Simulation summary

HfNiGe (P4/nmm) was studied in MACE-MPA-0 (machine-learned potential), where its softest optical mode frequency at q = 0 (negative if unstable) equals 77.88 1/cm.

Within rVV10, NaLiNb2S4 (P-3m1) is found to have a softest optical mode frequency at q = 0 (negative if unstable) of 55.10 1/cm.

Within PET-MAD-S 1.6 (machine-learned potential), LaPtAuZn2 (P4/nmm) (remark: doubtful: it relaxed to a cell whose proportions differ from the given one's by over 8%) is found to have a softest optical mode frequency at q = 0 (negative if unstable) of 36.75 1/cm.

Within SevenNet-0 (machine-learned potential), Ru3PtNi2 (Cmmm) is found to have a softest optical mode frequency at q = 0 (negative if unstable) of 13.69 1/cm.

TaCdCu (P4/nmm) was studied in PET-OMat-S (machine-learned potential), where its softest optical mode frequency at q = 0 (negative if unstable) equals 33.59 1/cm.

CdSc4P4Se (R3m) was studied in PET-MAD-S 1.6 (machine-learned potential), where its softest optical mode frequency at q = 0 (negative if unstable) equals 30.88 1/cm.

Mn3FeNi4 (I4/mmm) was studied in SevenNet-0 (machine-learned potential) (remark: doubtful: it relaxed to a cell whose proportions differ from the given one's by over 8%), where its softest optical mode frequency at q = 0 (negative if unstable) equals 70.86 1/cm.

Within PET-OMAD-S (machine-learned potential), Sb2InSn (P4/mmm) is found to have a softest optical mode frequency at q = 0 (negative if unstable) of 14.65 1/cm.